Task: estimate the r2SCAN result for SrTi2SnO6 in I4mm.
Answer: shear modulus G 42 GPa and E-modulus 106 GPa

Task: estimate the PBEsol result for Pd5Ag2Au5 in P-4m2 (compare: elements).
Answer: V0 (PBEsol) 15.83 Å^3/atom and energy of formation ΔEf (GGA-PBEsol) -0.103 eV atom⁻¹

Task: estimate the r2SCAN+rVV10 result for LiMgAuAl2O5 in P2_1/m.
Answer: mass density 6.30 g/cm3 and crystal binding energy relative to isolated atoms 5.49 eV atom⁻¹

Task: estimate the r2SCAN result for α-molybdenum diboride.
Answer: root-mean-square Fermi speed ⟨v_F²⟩^(1/2) 6.96 10⁵ m/s, plasma frequency ωp along a 8.13 eV, plasma frequency ωp along b 8.13 eV and plasma frequency ωp along c 9.08 eV

Task: estimate the r2SCAN result for Mn3GeAs4(100) in I-42m.
Answer: vacuum work function 4.97 eV

Task: estimate the r2SCAN result for PdPo(11-22) in P6_3/mmc.
Answer: vacuum work function 4.38 eV

Q: What does r2SCAN give for HfTaWGe in Cmcm?
A: The computed Eg is 0.00 eV.

Task: estimate the r2SCAN+rVV10 result for Sr2LaO3 in C2/m.
Answer: shear modulus G 63 GPa and E-modulus 158 GPa

Q: What does r2SCAN+rVV10 give for CaGe5(P2Se6)3 in Pc?
A: The cell volume per atom is 25.0 Å^3/atom.

Task: estimate the r2SCAN result for Nb2GeSi2As in P4mm.
Answer: magnetic moment 0.00 μ_B/atom

Q: What does r2SCAN give for PtZn4(11-1) in Cm?
A: The surface formation energy is 1.18 J m⁻².

Task: estimate the r2SCAN+rVV10 result for Na2MgSiS4(110) in I-42m (remark: may be polar).
Answer: surface formation energy 1.20 J m⁻²

Q: What does Boltzmann equation in PET-OMat, on a structure that the potential relaxed and DFT didn't give for Na2NiSnO4 in C2/m (temperature: 300)?
A: The direction-averaged lattice thermal conductivity at 300 K from the phonon BTE with a machine-learning interatomic potential is 3.49 W m-1 K-1, the highest principal lattice thermal conductivity at 300 K from the Peierls–Boltzmann equation with a machine-learned force field is 4.07 W m-1 K-1, the phonon thermal conductivity κph in the direction where it is lowest, from the Boltzmann equation with an ML potential at 300 K is 2.81 W m-1 K-1, the κL,max/κL,min at 300 K (MLIP, BTE) is 1.45, the isotopically pure mean κL at 300 K (MLIP, BTE) is 3.51 W m-1 K-1 and the mean frequency-normalised phonon linewidth at 300 K from MLIP-based Boltzmann transport is 2.33 %.

Task: estimate the Boltzmann equation in PET-MAD, on a structure that the potential relaxed and DFT didn't result for chalcopyrite CuBSe2 (temperature: 300).
Answer: off-diagonal share of the lattice thermal conductivity at 300 K in an MLIP-based BTE calculation 3.00 %, four-phonon scattering fraction for heat-carrying phonons at 300 K (BTE, MLIP) 8.4 %, cutoff MFP giving half of the total lattice thermal conductivity at 300 K by the BTE with a machine-learned force field 81.7 nm, a-axis lattice thermal conductivity at 300 K (BTE, machine-learned potential) 6.21 W m-1 K-1, BTE-calculated LTC along the b axis at 300 K using a machine-learning force field (MLFF) 6.21 W m-1 K-1 and c-axis lattice thermal conductivity at 300 K from the Boltzmann transport equation with a machine-learned potential 6.98 W m-1 K-1

Q: What does r2SCAN+rVV10 give for CdBe4Te5 in I-4 (temperature: 300)?
A: The c-axis lattice thermal conductivity at 300 K from the Boltzmann transport equation with r2SCAN is 11.26 W m-1 K-1.

Q: What does r2SCAN give for Mg4Al2Te7 in C2?
A: The shear modulus G is 14 GPa and the E-modulus is 37 GPa.

Task: estimate the r2SCAN result for MgHfN2 in R-3m (temperature: 300, carriers: holes, doping: 19).
Answer: high-frequency dielectric constant used as input to AMSET 7.2

Task: estimate the HSE06, on the structure from r2SCAN+U, of the electrons alone, at long wavelengths result for titanium(III) oxide (Ti2O3) in Pbca.
Answer: index of refraction 2.404 and double refraction 0.053

Task: estimate the r2SCAN result for PdZnAs in F-43m.
Answer: phonon-limited resistivity at 300 K along the most conductive direction (r2SCAN) 44.06 μΩ-cm, ρ_max/ρ_min over crystal directions in r2SCAN 1.00, electrical resistivity due to phonon scattering at 77 K, calculated with Ziman's formula and the r2SCAN functional 10.16 μΩ-cm, temperature coefficient of the phonon-limited resistivity at 300 K in r2SCAN 0.340 % per K, electron transport lifetime τtr at 300 K (Drude model, r2SCAN) 2.7 fs and intraband plasma energy at the r2SCAN level 6.46 eV

Task: estimate the r2SCAN result for ilmenite-type TiSnO3 in R-3.
Answer: heat of formation -2.55 eV atom⁻¹

Task: estimate the r2SCAN result for U2V2C3(31-1) in C2/m.
Answer: vacuum work function 3.22 eV

Task: estimate the strained cells' stresses (r2SCAN) result for YInN2 in R-3m (temperature: 600, bands: hse06, carriers: holes, doping: 19).
Answer: P-wave modulus (AMSET input) 293 GPa

Task: estimate the r2SCAN+U result for TiVO4 in P-42_1m.
Answer: largest atomic magnetic moment 0.82 μ_B, saturation magnetization 0.00 T and E(lowest non-FM order) − E(FM) -1 meV per magnetic atom

Q: What does rev-vdW-DF2 give for arsenic tritelluride (As2Te3) in P6_3/mmc (NM calculation)?
A: The heat of formation is 0.01 eV atom⁻¹.
Experiment gives As2Te3 (C2/m) a formation enthalpy of -38 kJ/mol.